Simulation summary

Within MS1, a neutral Mg vacancy in MgB2C2 (space group Pnnm) (60-atom cell, from the pure elements) (remark: doubtful: it includes the strain energy of another functional's geometry) is found to have a formation energy of 2.88 eV.
A neutral Nb antisite on the Zr site in HfZrNb2N4 (space group P3m1, trigonal) (32-atom supercell, elemental reference states) was studied in PBEsol, where its formation energy equals 1.08 eV.
A neutral S-site vacancy (6-fold site) in Sb2STe2 (space group Cm, monoclinic) (30-atom supercell, elemental reference states) was studied in mBEEF (remark: doubtful: it includes the strain energy of another functional's geometry), where its formation energy equals 1.40 eV.
Within PET-MAD-S 1.6 (machine-learned potential), a neutral native Ag interstitial in Au8AgIn2 (space group Immm, orthorhombic) (33-atom supercell, elemental reference states) is found to have a formation energy of 0.23 eV.
A neutral Cr antisite on the Cu site in Cu2Cr3SbSe8 (space group R-3m, rhombohedral) (28-atom supercell, elemental reference states) was studied in r2SCAN (remark: doubtful: it includes the strain energy of another functional's geometry), where its formation energy equals -0.29 eV.
Within LDA, a neutral Si antisite on the Ge site in GeSi3 (space group Pmmn, orthorhombic) (32-site supercell, μ_Si at the Si-rich limit) is found to have a formation energy of 0.01 eV.
A neutral P-site vacancy in GaAl4P2Sb3 (space group Imm2, orthorhombic) (30-atom supercell, elemental reference states) was studied in SCAN+rVV10 (remark: doubtful: it includes the strain energy of another functional's geometry), where its formation energy equals 3.78 eV.
Within PET-OMat-S (machine-learned potential), a neutral Ni interstitial defect in trigonal barium silicide (54-site supercell, μ_Si at the Si-rich limit) is found to have a formation energy of 0.91 eV.
A neutral Te-site vacancy in NaInSeTe (space group Cc, monoclinic) (32-atom supercell, elemental reference states) was studied in LDA (remark: doubtful: it includes the strain energy of another functional's geometry), where its formation energy equals 1.72 eV.
Within r2SCAN, a neutral Sn-site vacancy in SnGe5 (space group Pmm2, orthorhombic) (24-site supercell, μ_Sn at the Sn-rich limit) is found to have a formation energy of 2.66 eV.
A neutral Zn-site vacancy in LaZnF5 (space group C2/c, monoclinic) (28-atom supercell, elemental reference states) was studied in HSE06, where its formation energy equals 10.59 eV.
Within r2SCAN, a neutral H interstitial defect in Sc4Pt3Ag (space group R-3m, rhombohedral) (32-atom supercell, elemental reference states) is found to have a formation energy of -0.03 eV.
A neutral F interstitial in MgV2O2F6 (space group C2) (33-atom cell, from the pure elements) was studied in HSE06 (remark: doubtful: it includes the strain energy of another functional's geometry), where its formation energy equals -1.33 eV.
A neutral Ca vacancy (6-fold site) in Ca2RhGeSn (space group C2/m) (30-atom cell, from the pure elements) was studied in BLYP (remark: doubtful: it includes the strain energy of another functional's geometry), where its formation energy equals 1.91 eV.
A neutral Sb-site vacancy (next to 1 Ga and 3 In) in In4GaAl3Sb8 (space group R3m, rhombohedral) (32-atom supercell, elemental reference states) was studied in PBEsol+D3 (remark: doubtful: it includes the strain energy of another functional's geometry), where its formation energy equals 2.40 eV.
Within r2SCAN, a neutral Mo-site vacancy in TaMoFe4 (space group F-43m, cubic) (24-atom supercell, elemental reference states) (remark: doubtful) is found to have a formation energy of 2.96 eV.